Computed values

compound; space group; functional; mean distance from Zn to its 4 nearest neighbours [Å]
magnesium zinc tin oxide Mg₂ZnSn₃O₆; Fmm2; DFT (r2SCAN); 2.082
ZnCdSe2; Cmmm; hybrid DFT (HSE06); 2.487
Li₂ZnCdIn₂Se₆; P1; hybrid DFT (HSE06); 2.488